DFT results

Calculations on Hf6ZrTi (P-6m2) with DFT-r2SCAN yield a modulus of elasticity in shear of 57 GPa and a Young's modulus (Y) of 146 GPa.
Calculations on Rb2NiO2 (I4/mmm) with r2SCAN+rVV10 yield a modulus of elasticity in shear of 13 GPa and a Young's modulus (Y) of 35 GPa.
With DFT-r2SCAN, we obtain for beta-Ca2SiO4 a modulus of elasticity in shear of 57 GPa and a Young's modulus (Y) of 145 GPa. Experiment gives Ca2SiO4 (phase not stated) a Young's modulus of 140 GPa.
Calculations on LiMg14AlO16 (P4/mmm) with DFT-r2SCAN yield a modulus of elasticity in shear of 133 GPa and a Young's modulus (Y) of 315 GPa.
Calculations on Y4HgS2 (Cmcm) with DFT-r2SCAN yield a modulus of elasticity in shear of 38 GPa and a Young's modulus (Y) of 97 GPa.
Calculations on SrHfSb2 (R-3m) with r2SCAN+rVV10 yield a modulus of elasticity in shear of 35 GPa and a Young's modulus (Y) of 88 GPa.
With DFT-r2SCAN, we obtain for epsilon-Ti2N a modulus of elasticity in shear of 123 GPa and a Young's modulus (Y) of 310 GPa.
With DFT-r2SCAN, we obtain for perovskite GdCrO3 a modulus of elasticity in shear of 102 GPa and a Young's modulus (Y) of 261 GPa.
With r2SCAN+rVV10, we obtain for MgHg4Te5 (P3m1) a modulus of elasticity in shear of 13 GPa and a Young's modulus (Y) of 34 GPa.
With DFT-r2SCAN, we obtain for In10Si2O19 (Pm) a modulus of elasticity in shear of 31 GPa and a Young's modulus (Y) of 84 GPa.
Calculations on Pd8In2S (P4/mmm) with DFT-r2SCAN yield a modulus of elasticity in shear of 49 GPa and a Young's modulus (Y) of 134 GPa.
Calculations on HfZr3BN3 (Pm-3m) with DFT-r2SCAN yield a modulus of elasticity in shear of 163 GPa and a Young's modulus (Y) of 398 GPa.